Simulation summary

crystal & method & remark & single-path hopping rate in the most favourable direction at 25 °C [s⁻¹] & single-path hopping rate in the most favourable direction at 100 °C [s⁻¹] & single-path hopping rate in the most favourable direction at 250 °C [s⁻¹] & single-path hopping rate in the most favourable direction at 400 °C [s⁻¹] \\
\hline
a single Ru adatom on Ta(110) with Cr in a quarter of its top layer & transition-state theory on PBEsol & not checked against measurements; the added element's arrangement is assumed & 1.3e-10 & 3.7e-06 & 0.45 & 290 \\
isolated Ru adatom on Mo(110) with 25% Cr in the top layer & transition-state theory on PBEsol & not checked against measurements; the added element's arrangement is assumed & 2.6e-07 & 0.0016 & 35 & 8800 \\